Simulation summary

| crystal | case | theory | remark | isotropic ⁹¹Zr hyperfine coupling a [MHz] |
|---|---|---|---|---|
| monoclinic zirconia | tantalum–hydrogen complex (Ta_Zr–H_i), charge +1, spin 1/2, about C1 symmetry, nucleus: Zr with 7 O at 2.05 to 2.26 Å, 3.54 Å from the atom with the most spin | r2SCAN on HSE06 geometries | hardly checked against measurements for such a metal; this charge is never the stable one; the isotropic part is numerically unsure by about 3 MHz; the isotropic part lacks core polarization; in a test radical the isotropic part was over 25% off the all-electron value | -4.74 |